At the r2SCAN level, Sn$_5$Pd$_2$Ba in Immm, no. 71 shows a unscreened plasma energy of free electrons of 4.66 eV, a least unscreened plasma energy over polarisations of 3.42 eV, a lowest plasmon of 11.73 eV, a plasmonic quality −ε1/ε2 at 633 nm of 0.58, a sunlight absorbed by an opaque piece of 32 % and a daylight through a 10 nm film of 24 %.

According to r2SCAN, Zr5Bi2 in C2/c has a unscreened plasma energy of free electrons of 1.65 eV, a least unscreened plasma energy over polarisations of 1.57 eV, a lowest plasmon of 16.45 eV, a sunlight absorbed by an opaque piece of 44 %, a daylight through a 10 nm film of 21 % and a width of hyperbolic range of 0.00 eV.

At the r2SCAN level, Sn$_4$Cu in I4/mmm, no. 139 shows a unscreened plasma energy of free electrons of 8.56 eV, a lowest plasmon of 13.54 eV, a plasmonic quality −ε1/ε2 at 633 nm of 2.1, a sunlight absorbed by an opaque piece of 13 %, a daylight through a 10 nm film of 20 % and a width of hyperbolic range of 0.00 eV.

At the r2SCAN level, ReNb$_3$Ta$_4$ in P4/mmm, no. 123 shows a unscreened plasma energy of free electrons of 7.02 eV, a least unscreened plasma energy over polarisations of 5.16 eV, a lowest plasmon of 22.58 eV, a plasmonic quality −ε1/ε2 at 633 nm of 0.08, a sunlight absorbed by an opaque piece of 35 % and a daylight through a 10 nm film of 24 %.